First-principles data

- tetragonal FePt (100)/cubic CoSi₂ (110): r²SCAN+rVV10 work of separation 4.36 J/m², shortest distance across 2.40 Å, contact potential -0.172 eV
- cubic MgSe₂ (100)/cubic SrTiO₃ (100): r²SCAN+rVV10 work of separation 0.592 J/m², shortest distance across 2.02 Å, interface dipole 0.880 eV
- cubic Pt (110)/orthorhombic FeB (210), lattice match 3: r²SCAN+rVV10 work of separation 4.13 J/m², shortest distance across 2.09 Å, contact potential 0.337 eV
- P-3m1 SnSe2(0001) on P4/nmm SrTiN2(001): r²SCAN+rVV10 work of separation 0.631 J/m², shortest distance across 3.15 Å, interface dipole 2.58 eV
- I41/amd ThCl4(101) on P63/mmc CaIn2P2(0001): r²SCAN+rVV10 work of separation 0.511 J/m², shortest distance across 2.65 Å, interface dipole 0.0317 eV
- orthorhombic CuTe (001)/tetragonal PbBrF (001): r²SCAN+rVV10 (remark: this method failed a lab check: work of separation) work of separation 0.279 J/m²
- cubic BaNbO₃ (110)/W (110) [Im3̄m], lattice match 4: r²SCAN+rVV10 work of separation 2.24 J/m², shortest distance across 1.97 Å, contact potential -1.72 eV
- cubic BaTe (100)/tetragonal AgTcO₄ (101): r²SCAN+rVV10 work of separation 0.893 J/m², shortest distance across 2.62 Å, interface dipole -0.634 eV